Simulation summary

At the r²SCAN level, CrV2MoN4 (P3m1) (P3m1 order with 4% unlike pairs) shows a density of states within about 0.4 eV of the Fermi level of 0.429 states/eV per atom and an energy relative to the P3m1 order with 9% unlike pairs of -26.19 meV/atom.
At the BEEF-vdW level, Ga₆NP₄As (P3m1, no. 156) shows a lowest optical phonon at the zone centre (negative if imaginary) of 34.05 cm⁻¹.
At the HSE level, GaSe₂ (P1, no. 1) shows a volume of 26.8 Å³ per atom.
According to MS-B86bl, NiSiS (Pca2₁, no. 29) has a volume of 13.9 Å³ per atom.
According to GGA-PBEsol, Sn4CdTe5 (P-6m2) has a formation energy of -0.14 eV per atom.
At the PET-OMat-S (machine-learned potential) level, Ga₂AlAs₃ (C222, no. 21) shows a formation energy of -0.38 eV per atom.
At the GGA-PBEsol level, NiCu₄Al₂ (I4mm, no. 107) (remark: doubtful: the cells may differ in a second way, such as a distortion that only some of them made, so their differences needn't come from the stated change) shows a density of states within about 0.2 eV of the Fermi level of 0.391 states/eV per atom.
At the HISS level, Pd4Ni4Si3Ge (I4mm) shows a volume of 12.5 Å³ per atom.